Computed values

* rock-salt CsCl (space group No. 225), (110) face, film thickness 7.3 Å: HSE06 ionization energy 6.28 eV; vs experimental value: CsCl (Pm-3m): ionisation energy 7.71 eV (photoelectric threshold)
* ordered TiSe1.5Te0.5 (space group No. 156): LDA (VWN) density of states within about 0.4 eV of the Fermi level 0.646 states/eV per atom
* PbSe, slab model of the (110) surface, approximately 9 Å thick: LAK electron affinity 3.40 eV
* GaAl2AsSb2 (space group No. 8), Ga_As^×, supercell size: 30 atoms, reference: pure elements: PBEsol (remark: doubtful) defect formation energy 1.91 eV